Task: estimate the WC result for Hf2N2S in No. 139 (remark: doubtful).
Answer: conduction-band effective mass 0.31 m_0